CaSn4Te5 (#139) by r2SCAN+rVV10 → energy above hull 10 meV/atom, cohesive energy 3.46 eV/atom, density 6.00 g/cm³, formation energy with spin-orbit coupling -0.589 eV/atom